First-principles data

Calculations on the (100) face of orthorhombic PtSiS (space group Pca2₁) (8.6 Å thick film) with hybrid DFT (HSE06) (remark: doubtful: it includes the strain energy of another functional's geometry) yield an E_surf of 1.32 J m⁻².
Calculations on the (100) face of tetragonal CaMnFeGe₂ (space group I4̄m2) (5.8 Å thick film) with DFT (r2SCAN) (remark: doubtful: it includes the strain energy of another functional's geometry) yield an E_surf of 1.35 J m⁻².
With N12, we obtain for the (110) face of tetragonal ordered Hf₀.₅Zr₀.₅O₂ (space group I4₁/amd) (7.1 Å thick film) (remark: doubtful: it includes the strain energy of another functional's geometry) an E_surf of 1.20 J m⁻².
Calculations on the (110) surface of VMn2Zn (space group P4/mmm) (8.2 Å film) with SevenNet-l3i5 (machine-learned potential) yield an E_surf of 2.00 J m⁻².
With DFT (PBEsol), we obtain for the (010) face of monoclinic Sr₂SnO₂S₂ (space group C2/m) (5.7 Å thick film) an E_surf of 0.84 J m⁻².
With DFT (PBEsol), we obtain for the (110) surface of PdAu2Sn4 (space group C2/m) (11.7 Å film) (remark: doubtful: this method may have relaxed the cell to another structure than the given one) an E_surf of 0.88 J m⁻².
Calculations on the (110) face of cubic MgAg₂Cu (space group Fm3̄m) (11.1 Å thick film) with EAM (force field) yield an E_surf of 0.75 J m⁻².
With DFT (r2SCAN), we obtain for the (11-20) surface of Ti4InC2P (space group P-6m2) (7.8 Å film) an E_surf of 2.27 J m⁻².
Calculations on the (100) surface of β-RbCrCl3 (space group C2/m) (6.0 Å film) with SOGGA (remark: not the ground state; doubtful: it includes the strain energy of another functional's geometry) yield an E_surf of 0.13 J m⁻².
With r²SCAN+D3(BJ)-ATM, we obtain for the (112̄0) face of trigonal Y₂CuAl₃ (space group P3m1) (8.9 Å thick film) an E_surf of 1.60 J m⁻².
With WC, we obtain for the (100) face of monoclinic SrAgTaS₄ (space group P2₁/m) (11.8 Å thick film) (remark: doubtful: it includes the strain energy of another functional's geometry) an E_surf of 0.49 J m⁻².
Calculations on the (0001) face of trigonal Pt₂Au (space group P3̄m1) (7.0 Å thick film) with PET-OMat-S (machine-learned potential) yield an E_surf of 1.37 J m⁻².
Calculations on the (101̄0) face of hexagonal ZrCu₂Ga (space group P6₃/mmc) (10.8 Å thick film) with PET-OMat-S (machine-learned potential) yield an E_surf of 1.87 J m⁻².
Calculations on the (010) face of monoclinic Ge₂Bi₂Se₅ (space group Cm) (5.7 Å thick film) with hybrid DFT (HSE06) (remark: doubtful: it includes the strain energy of another functional's geometry) yield an E_surf of 0.05 J m⁻².
Calculations on the (100) surface of RbNbAsO5Cl (space group P4/nmm) (10.0 Å film) with DFT (PBEsol) yield an E_surf of 0.46 J m⁻².
With BEEF-vdW, we obtain for the (100) surface of Ag7In3 (space group C2/m) (7.3 Å film) (remark: doubtful: it includes the strain energy of another functional's geometry) an E_surf of 0.61 J m⁻².
With rVV10, we obtain for the (010) face of orthorhombic Pt₂B (space group Fddd) (10.7 Å thick film) (remark: doubtful: it includes the strain energy of another functional's geometry) an E_surf of 1.58 J m⁻².
With N12, we obtain for the (010) face of monoclinic TiMo₈ (space group C2/m) (6.6 Å thick film) (remark: doubtful: it includes the strain energy of another functional's geometry) an E_surf of 3.14 J m⁻².
With DFT (PBEsol), we obtain for the (110) face of cubic Sc₂PtPd (space group Fm3̄m) (11.5 Å thick film) an E_surf of 1.34 J m⁻².
Calculations on the (010) face of orthorhombic RaAg₂SnS₄ (space group I222) (10.8 Å thick film) with PET-MAD-S 1.6 (machine-learned potential) yield an E_surf of 0.31 J m⁻².
With PET-OMat-S+D3(BJ) (machine-learned potential), we obtain for the (100) surface of Mg2MnSe3 (space group Imm2) (8.4 Å film) (remark: not the ground state) an E_surf of 0.64 J m⁻².
With HSEsol, we obtain for the (0001) face of hexagonal Fe₃Si (space group P6₃/mmc) (4.1 Å thick film) (remark: doubtful: it includes the strain energy of another functional's geometry) an E_surf of 1.92 J m⁻².
With hybrid DFT (HSE06), we obtain for the (010) face of monoclinic BaPt₂InSn (space group P2₁/m) (7.0 Å thick film) (remark: doubtful: it includes the strain energy of another functional's geometry) an E_surf of 0.77 J m⁻².
With HISS, we obtain for the (100) face of orthorhombic CdHg₂SSe₂ (space group Cmc2₁) (12.8 Å thick film) (remark: doubtful: it includes the strain energy of another functional's geometry) an E_surf of 0.18 J m⁻².
With PET-OMat-S (machine-learned potential), we obtain for the (100) face of monoclinic PtCuAl₄ (space group C2/m) (20.2 Å thick film) an E_surf of 1.16 J m⁻².
Calculations on the (110) face of orthorhombic PbClBr (space group Pnma) (3.9 Å thick film) with rev-vdW-DF2 (remark: doubtful: it includes the strain energy of another functional's geometry) yield an E_surf of 0.27 J m⁻².
With SCAN+rVV10, we obtain for the (100) surface of In2GaP2Sb (space group I-4m2) (10.5 Å film) (remark: doubtful: it includes the strain energy of another functional's geometry) an E_surf of 0.65 J m⁻².
Calculations on the (101) surface of Hf5TaFe4 (space group P4/mmm) (9.2 Å film) with DFT (r2SCAN) yield an E_surf of 2.85 J m⁻².
Calculations on the (001) face of orthorhombic ScCuGa₂ (space group Cmcm) (9.5 Å thick film) with PET-OMAD-S (machine-learned potential) yield an E_surf of 1.64 J m⁻².
Calculations on the (001) face of monoclinic KInGe₂O₆ (space group C2/c) (10.9 Å thick film) with DFT (r2SCAN) yield an E_surf of 1.08 J m⁻².
With DFT (r2SCAN), we obtain for the (112̄0) face of trigonal MgZn₃S₃Se (space group P3m1) (7.8 Å thick film) an E_surf of 0.49 J m⁻².
Calculations on the (100) face of tetragonal TlS (space group I4/mcm) (11.5 Å thick film) with SevenNet-l3i5 (machine-learned potential) yield an E_surf of 0.12 J m⁻².